Computed values

With HSE, we obtain for NiPdTe (010) in Pnma (slab thickness = 9.4 Å) (remark: doubtful: it includes the strain energy of another functional's geometry) an E_surf of 0.87 J/m^2.

With GGA-PBEsol, we obtain for O4RuTa (110) in I41md (slab thickness = 9.6 Å) (remark: doubtful) an E_surf of 1.51 J/m^2.

Calculations on the (100) surface of InAl2NP2 in Imm2 (3.8 Å film) with HSE yield an E_surf of 0.69 J/m^2.

With vdW-DF-cx, we obtain for AlAsGa2N2 (100) in Imm2 (slab thickness = 6.8 Å) (remark: doubtful: it includes the strain energy of another functional's geometry) an E_surf of 1.12 J/m^2.

Calculations on B2BaIrRh (100) in I-4m2 (slab thickness = 5.8 Å) with MS-B86bl (remark: doubtful: it includes the strain energy of another functional's geometry) yield an E_surf of 1.57 J/m^2.

With LDA, we obtain for Au2KRb (110) in Amm2 (slab thickness = 10.0 Å) (remark: doubtful: it includes the strain energy of another functional's geometry) an E_surf of 0.30 J/m^2.

Calculations on HfScZn2 (110) in P4/mmm (slab thickness = 9.2 Å) with GGA-PBEsol yield an E_surf of 1.64 J/m^2.

With GGA-PBEsol, we obtain for N2TiZr2 (010) in C2/m (slab thickness = 4.6 Å) an E_surf of 1.74 J/m^2.

With HISS, we obtain for CoMnS3 (100) in P21/m (slab thickness = 11.3 Å) (remark: doubtful: it includes the strain energy of another functional's geometry) an E_surf of 0.37 J/m^2.

With HSE, we obtain for Ba2SeTe (010) in Pmmn (slab thickness = 16.9 Å) an E_surf of 0.26 J/m^2.

With GGA-PBEsol, we obtain for P4Sn3 (11-20) in R-3m (slab thickness = 8.2 Å) an E_surf of 0.51 J/m^2.

With r²SCAN, we obtain for the (100) surface of RbCuCl3 in I4/mmm (6.8 Å film) an E_surf of 0.20 J/m^2.

With GGA-PBEsol, we obtain for CdHgS2 (110) in I-42d (slab thickness = 6.2 Å) an E_surf of 0.37 J/m^2.

Calculations on the (110) surface of Mg3ZnAl in C2/m (4.2 Å film) with r2SCAN+D3(BJ) yield an E_surf of 0.89 J/m^2.

With PET-OMat-S (machine-learned potential), we obtain for Ag2Al3 (10-11) in R-3m (slab thickness = 7.6 Å) an E_surf of 0.87 J/m^2.

Calculations on Cd3Mg2Te5 (100) in I-4m2 (slab thickness = 9.2 Å) with r²SCAN yield an E_surf of 0.31 J/m^2.